At the r²SCAN level, a Ga atom (with a share of the trapped electrons; neighbours O at 1.88, 1.91 and 1.98 Å; nearest metal In at 2.63 Å; 1.59 Å from the defect) at an O vacancy holding one H (charge -1; as H on metal; the missing O was bonded to 2 In, 1 Ga and 1 Zn; nearest metals Ga at 1.6 Å, In at 2.1 Å, In at 2.2 Å, Zn at 2.9 Å and Zn at 3.0 Å) in a-InGaZnO (In:Ga:Zn = 3:2:1) (remark: not checked against measurements; a learned potential made the glass; it may ionize in a larger cell; metals trap two of the electrons, and in HSE06 such forms are almost never as stable as charge +1; without the cell's charged background, about 0.2 eV higher per unit of positive charge; with the core hole its sign may differ) shows a ΔE_B(Ga 1s, initial state) with respect to the pristine-film Ga average of -0.10 eV and a defect-induced initial-state shift in the Ga 1s binding energy of the same atom of -0.14 eV.

According to r²SCAN+rVV10//rev-vdW-DF2, the reaction NiCp2* → Ni(cyclo[CCHCHCHCH])(Cp)* + H* on Ni/Si-terminated NiSi(111) precovered with 7.8 Ni per nm² (1.54 nm² surface supercell) (remark: the same calculation in rev-vdW-DF2 missed its lab check on clean surfaces' barriers; an adsorbate's ring lies on the surface, and has nearly left its metal; the barrier may be far too high, as the path may not begin at the reactant's lowest pose) has a forward activation barrier from the adsorbed reactant of 1.39 eV.

At the optB86b-vdW on r²SCAN geometries level, migration of the zirconium interstitial in Ta5N6 (P63/mcm, #193) (remark: not checked against measurements) shows a true interstitial energy above the ground-state configuration on a host lattice site of 0.03 eV.

At the r²SCAN+rVV10 level, Hf0.5Zr0.5O2, tetragonal, S.G. P42/nmc, C on 3.12% of anion sites, compensating O vacancies on 3.12% of O sites (relaxed lattice parameters and positions (zero stress), one Hf16Zr16C2O60 SQS, no configurational averaging) shows a volume/cation of 33.21 Å^3.

According to PBE0-D3(BJ)//ωB97X-D3(BJ), gaseous Ni(tmeda)(OOH)Cl (tmeda: tetramethylethylenediamine) has an E(singlet) − E(triplet) of 36.8 kJ/mol.

At the PBEsol on HSE06 geometries level, Ge(Al)–Si(Al) in AlN (spin-1/2 center with charge +1, near-Cs symmetry) (remark: this charge is never the stable one) shows a combined contribution of all aluminum atoms to the net spin magnetisation of 0.13 electrons, a combined contribution of all germanium atoms to the net spin magnetisation of 0.28 electrons, a combined contribution of all nitrogen atoms to the net spin magnetisation of 0.57 electrons and a combined contribution of all silicon atoms to the net spin magnetisation of 0.03 electrons.

At the r²SCAN on HSE06 geometries level, Mg(Hf)–Nb(Hf) in monoclinic HfO2 (0 charge state, S = 1/2, symmetry close to C1) (remark: this charge is never the stable one) shows a combined contribution of all hafnium atoms to the net spin magnetisation of -0.03 electrons, a combined contribution of all magnesium atoms to the net spin magnetisation of 0.00 electrons, a combined contribution of all niobium atoms to the net spin magnetisation of 0.00 electrons and a combined contribution of all oxygen atoms to the net spin magnetisation of 1.04 electrons.

According to HSE, O-site N near the a-Al2O3/a-InGa3Zn2O8 interface (d = 1.2 Å from interface 1 into a-Al2O3, first shell 2 Al / 1 Ga) (remark: one site in one model; includes a wider rearrangement of the stack; not converged with the cell's size; an unsure charge correction; this method missed its lab check; includes rebonding) has a ΔQ (+4/+1) of 21.1 amu^½ Å.

According to r²SCAN+rVV10, an N atom (in C4H11N2Sb; bonded to 2 C and Sb) of the adsorbed product of the step O-Sb(NMe2)2* + H → O-Sb(NMe2)(NMeCH2)* + H2 (earlier: Sb(NMe2)3 binds at O-H and loses NMe2 as HNMe2) on α-cristobalite SiO2(101) surface with 4.9 single silanol groups per nm² (adsorbate coverage of 0.61 per nm²) (remark: the product may have lower forms) has a smallest bond length d(N–C) of 1.36 Å, a longest N–C bond length of 1.45 Å, an internuclear distance of the nitrogen-antimony bond of 2.03 Å and a vertical offset Δz from the highest non-H atom of the pre-adsorption surface of 2.0 Å.

According to PW6B95-D3(BJ)//ωB97X-D3(BJ), the encounter complex in the gas-phase protolytic reaction of Ta(NH2)Cl4 with NH3 yielding Ta(NH2)2Cl3 and HCl (spin singlet) (remark: not checked against measurements) has an enthalpy relative to the separated reactants at 298 K of -91.1 kJ/mol.

According to transition-state theory on r²SCAN+rVV10, an isolated Pd adatom at the A-type step (square microfacet) of Al(111) (remark: this method missed its lab check on barriers; the adatom is metastable, as it's lower once it enters or rearranges the surface; only a scale, as the barrier is under 3 kT) has an on-terrace surface-diffusion hopping rate per path at 25 °C of 1.6e+11 s⁻¹, an on-terrace surface-diffusion hopping rate per path at 100 °C of 2.8e+11 s⁻¹, an on-terrace surface-diffusion hopping rate per path at 250 °C of 5.3e+11 s⁻¹ and an on-terrace surface-diffusion hopping rate per path at 400 °C of 7.5e+11 s⁻¹.

According to harmonic transition-state theory on rev-vdW-DF2, the dissociation of adsorbed HCl into adsorbed Cl and H on the Si-terminated Mo3Si(110) surface precovered with 11.8 N per nm² (1.35 nm² surface supercell) (remark: this method missed its lab check on clean surfaces' barriers; the surface itself rearranges; the layer rearranges into a higher form than its reference, and a lower one may exist; the layer has a lower arrangement that the search missed; counts from the reactant's rearranged layer; the top may be too high, as its layer is in a higher form than the reactant's; may include a further rebuilding of the surface; the barrier may be far too high, as the top wasn't joined to the reactant; no saddle, as the path falls straight to the products) has a log10 k_b (s⁻¹ per site, unit coverages) at 300 °C of -15.9.